First-principles data

Crystal & Symmetry & Theory & D(E) averaged from about 0.4 eV below to about 0.4 eV above E$_F$ [states/eV per atom] \\
\hline
SrNi2Mg3 & P6/mmm & AM05 & 0.552 \\